We ran rev-vdW-DF2 on AlBiTe [Cmc21] and found that its electronic density of states near the Fermi level (within about 0.2 eV) is 0.220 states/eV per atom.

We ran r²SCAN on Hg2SnS2Te [I4/mmm] (at 4.5 GPa) and found that its electronic density of states near the Fermi level (within about 0.2 eV) is 0.270 states/eV per atom.

When CaRh3Ge2 [P6/mmm] is calculated with MS1 (remark: doubtful), the electronic density of states near the Fermi level (within about 0.2 eV) is 0.304 states/eV per atom.

When AuCu3-type YSn3 [Pm-3m] is calculated with LDA (VWN) (remark: doubtful), the electronic density of states near the Fermi level (within about 0.2 eV) is 0.492 states/eV per atom.

When CoPd2PtNi4 [P4/mmm, tetragonal] is calculated with rMS-RPBEl, the electronic density of states near the Fermi level (within about 0.2 eV) is 1.069 states/eV per atom, the spin polarisation near the Fermi level is -66.43 % and the highest spin magnetic moment among all atomic sites is 2.057 μB.

When Pu2Rh2In [P4/mbm] is calculated with r²SCAN, the electronic density of states near the Fermi level (within about 0.2 eV) is 1.230 states/eV per atom, the spin polarisation near the Fermi level is 65.22 % and the highest spin magnetic moment among all atomic sites is 4.674 μB.

When TaTi3C2V2 [Pmm2, orthorhombic] is calculated with PBEsol, the electronic density of states near the Fermi level (within about 0.2 eV) is 0.959 states/eV per atom.

When V3GeN [Cmcm, orthorhombic] is calculated with optB86b-vdW, the electronic density of states near the Fermi level (within about 0.2 eV) is 0.776 states/eV per atom.

We ran HSE06 on LaNiRuGe2 [I-4m2, tetragonal] and found that its electronic density of states near the Fermi level (within about 0.2 eV) is 0.296 states/eV per atom.

We ran r²SCAN on ε-TaN [P-62m, hexagonal] and found that its electronic density of states near the Fermi level (within about 0.2 eV) is 0.087 states/eV per atom.

When LaAuZnAs2 [P3m1] is calculated with MS1, the electronic density of states near the Fermi level (within about 0.2 eV) is 0.059 states/eV per atom.

When TaNbWMo [F-43m, cubic] (+2.25% strain applied along the [001] axis) is calculated with LDA, the electronic density of states near the Fermi level (within about 0.2 eV) is 0.575 states/eV per atom, the ⟨vF⟩ is 8.103 10⁵ m/s, the strain energy is 6.988 meV per atom and the longitudinal stress in uniaxial tension (+) or compression (−) is 6.487 GPa.